| Formula | Case | Method | Remark | Result |
|---|---|---|---|---|
| Ir(111) with adsorbed CCHCH2CHC | - | rev-vdW-DF2 | - | shortest bond from adsorbate C to surface Ir 1.99 Å; longest C-C bond length within the adsorbate 1.51 Å; longest C-H bond length within the adsorbate 1.11 Å |
| amorphous InGaZnO4 of low density (4.75 g/cm³) | In atom (neighbours O at 2.08, 2.12, 2.19, 2.28, 2.37 and 2.37 Å; nearest metal Zn at 3.13 Å; 2.61 Å from the defect) at interstitial H (charge +1; as a hydroxyl; nearest metals In at 2.6 Å, In at 2.6 Å, Zn at 2.8 Å, In at 2.8 Å and Zn at 3.0 Å) | r2SCAN | such values missed their lab check, which had only other elements; a learned potential made the glass | quadrupole coupling C_Q of ¹¹⁵In -282 MHz; field-gradient asymmetry η 0.42 |
| P + Os system (two neutral atoms in free space) | lowest electronic state found, classical scattering, repulsive part of the potential, vs. center-of-mass energy | scalar-relativistic r2SCAN | not checked against measurements | momentum-transfer cross section (at 100 eV) 3.92 Å²; momentum-transfer cross section (at 300 eV) 2.48 Å²; momentum-transfer cross section (at 1000 eV) 1.32 Å²; momentum-transfer cross section (at 3000 eV) 0.674 Å² |
| gas-phase dissociative ionization e⁻ + PhCOOH → C7H5O2 (SMILES [O]C(=O)c1ccccc1) + H⁺ + 2 e⁻ | parent molecule: benzoic acid | CCSD(T)//ωB97X-D3(BJ) | - | thermochemical threshold energy at 0 K 18.27 eV |
| wz-AlN:Zn,Zr with 16.7% Zn and 16.7% Zr as percentages of all cation sites | (0001) film, +2% biaxial strain, one Al32Zn8Zr8N48 SQS | r2SCAN | the same calculation in r2SCAN+rVV10 missed its lab check | electromechanical coupling kt² 18.2 % |
| Si(OSiH3)(OH)2-OSiH3 cluster model of SiO2 at the second transition state of silicon–oxygen bond scission by H2PO4⁻ in aqueous medium | 3 further explicit waters, etchant at 1 mol/L, associative path; at this point: Si-O breaks and H transfer | ωB97M-V/SMD//B3LYP-D4 | - | Si-O Wiberg bond order (bond to the leaving group) 0.41; intrinsic atomic orbital charge on the central Si 1.86 e; intrinsic atomic orbital charge on the leaving O -0.92 e |
| Cu native-oxide surrogate, Cu2O(100) with 5.6 bridging OH per square nanometer | reaction C6H11* + H2 → C6H12 + H* at a full inhibitor layer of 3-hexyne (bound by hexyne + H* → C6H11*; 2.8 per nm²), 10 Pa gas pressure, 1.43 nm² cell | transition-state theory on rev-vdW-DF2//r2SCAN+rVV10 | r2SCAN+rVV10 missed its lab check on layers' densities and losses; a spin crossing wasn't calculated; with estimated vibrations | log10 of the rate constant of the reaction from the adsorbed state in s⁻¹ (250 °C) -6.7 |
| dissociation of adsorbed SiBrI3 into SiBrI2* and I* on Si-terminated C54 TiSi2(111) | - | rev-vdW-DF2 | - | Si-I distance in the transition state (breaking bond) 2.63 Å; magnitude of the transition state's imaginary frequency (rigid slab) 19 cm-1; net Bader charge on the adsorbate in the transition state -0.25 e; zero-point correction to the forward barrier -0.02 eV |
| clean (0001) facet of Ru | reaction Et2S → C4H9S* + H* (by C-H scission; Et2S = diethyl sulfide), 10 Pa gas pressure, 1.01 nm² cell | transition-state theory on r2SCAN+rVV10 | this method missed its lab check on sticking probabilities | Arrhenius activation energy of the reaction from the adsorbed state (250 °C) 0.39 eV; log10 of the prefactor of the reaction from the adsorbed state in s⁻¹ (250 °C) 12.9; log10 of the rate constant of the reaction from the adsorbed state in s⁻¹ (250 °C) 9.2; log10 of the reverse rate constant in s⁻¹ (250 °C) 4.9; log10 of the reaction probability per collision (250 °C) 0.0 |
| the reaction SiHCl* → SiCl* + H* on Si-terminated HfSi(210) (axes b < c < a) | - | harmonic transition-state theory on r2SCAN+rVV10//rev-vdW-DF2 | the same calculation in rev-vdW-DF2 missed its lab check on barriers | log10 of the forward rate constant in s⁻¹ (200 °C) 7.6; log10 of the forward rate constant in s⁻¹ (300 °C) 8.6; log10 of the forward rate constant in s⁻¹ (400 °C) 9.3; log10 of the backward rate constant in s⁻¹ (300 °C, per site at unit coverages) 11.0 |
| N,N'-dimethylacetamidine adsorbed on hydroxylated α-Al2O3(0001), with 15.3 bridging OH per nm² | coverage 0.73 per nm², intact | r2SCAN+rVV10 | - | shortest hydrogen bond (N-H···O, from the adsorbate's H to the acceptor) 1.81 Å; largest change in N-H bond length on adsorption 0.027 Å; largest change in C-N bond length on adsorption -0.015 Å; largest change in C-H bond length on adsorption 0.010 Å |
| gas-phase reaction AuCl(PMe3) → AuCl + PMe3 | - | a collision-limit estimate on ωB97M-V//PBE0-D3(BJ) | not checked against measurements | log10 of an upper bound on the high-pressure rate constant in s⁻¹ (200 °C) -12.9; log10 of an upper bound on the high-pressure rate constant in s⁻¹ (300 °C) -7.5; log10 of an upper bound on the high-pressure rate constant in s⁻¹ (400 °C) -3.7 |
| the reaction Ni(acac)* → Ni(CH3C(O)CHC(CH2)O)* + H* on Ni(111) | acac: acetylacetonate | harmonic transition-state theory on r2SCAN+rVV10//rev-vdW-DF2 | the same calculation in rev-vdW-DF2 missed its lab check on barriers | log10 of the forward rate constant in s⁻¹ (200 °C) 9.8; log10 of the forward rate constant in s⁻¹ (300 °C) 10.2; log10 of the forward rate constant in s⁻¹ (400 °C) 10.5; log10 of the backward rate constant in s⁻¹ (300 °C, per site at unit coverages) 6.7 |
| monoclinic (P21/c) Hf0.5Zr0.5O2 with Al on 6.25% of the cation sites and Ta on 6.25% of the cation sites | clamped to the polar phase's (001) plane at +2% biaxial strain, in its own lowest orientation, one quasi-random Hf14Zr14Al2Ta2O64 cell | r2SCAN | not checked against measurements | shortest edge of the pseudocubic cell 5.104 Å; middle edge of the pseudocubic cell 5.110 Å; longest edge of the pseudocubic cell 5.379 Å |
| gas-phase reaction Al(Me-amd)(CH3)2 → Al(Me-amd) + C2H6 | Me-amd: N,N'-dimethylacetamidinate | ωB97M-V//PBE0-D3(BJ) | not checked against measurements | reaction enthalpy at 298 K 181.5 kJ/mol |
| reaction Al(acac)Cl2* → Al(acac)Cl* + Cl* on Al-terminated θ-CuAl2(001) | acac: acetylacetonate | r2SCAN+rVV10//rev-vdW-DF2 | the same calculation in rev-vdW-DF2 missed its lab check | energy of the transition state relative to the gas-phase reactant -1.85 eV |